Computed values

## Si-Si oxidation in Si(OH)3-Si(SiH3)(GeH3)2 (SiGe model cluster) by H2O2(aq), extra explicit H2O: 3, etchant: 1 mol/L, reaction type: multistep oxidation
ωB97M-V/SMD//B3LYP-D4 results
remark: this method missed its lab check; the change with temperature is unreliable
overall free-energy barrier ΔG‡ (80 °C, largest climb from the reactants or any earlier minimum): 107.6 kJ/mol
log₁₀(k_TST/s⁻¹) per bond (80 °C, [etchant] = 1 M): -3.0

## oxidative attack of H2O2 on the Si–Ge bond of the SiH2(GeH3)–GeH3 cluster model of SiGe in water, 4 additional explicit water molecules, 1 M etchant, single-step oxidation
ωB97M-V/SMD//B3LYP-D4 results
remark: this method missed its lab check; the change with temperature is unreliable; ωB97M-V's barriers for Ge and SiGe are far above those from measured etch rates
overall free-energy barrier ΔG‡ (80 °C, largest climb from the reactants or any earlier minimum): 139.0 kJ/mol
log₁₀(k_TST/s⁻¹) per bond (80 °C, [etchant] = 1 M): -7.7

## aqueous cleavage of the Si-N bond of Si(SiH3)2(NH2)-NHSiH3 (a cluster model of silicon-rich nitride) by F⁻, 1 M etchant, 3 more waters treated explicitly, associative channel
ωB97M-V/SMD//B3LYP-D4 results
remark: this method missed its lab check; the change with temperature is unreliable; rough, as its top isn't a saddle; ωB97M-V's Si-N barriers are far below those from measured etch rates
overall free-energy barrier ΔG‡ (80 °C, largest climb from the reactants or any earlier minimum): 88.9 kJ/mol
log₁₀(k_TST/s⁻¹) per bond (80 °C, [etchant] = 1 M): -0.3

## aqueous oxidation of the Ge-H bond of Ge(GeH3)3-H (a germanium cluster model) by H2O2 with HCl, +3 explicit H2O, [preassociated etchant] = 1 M, one-step oxidation
ωB97M-V/SMD//B3LYP-D4 results
remark: this method missed its lab check; the change with temperature is unreliable; ωB97M-V's barriers for Ge and SiGe are far above those from measured etch rates
overall free-energy barrier ΔG‡ (80 °C, largest climb from the reactants or any earlier minimum): 132.9 kJ/mol
log10 of the per-bond transition state theory rate in s⁻¹ at 80 °C with 1 M preformed etchant complex: -6.8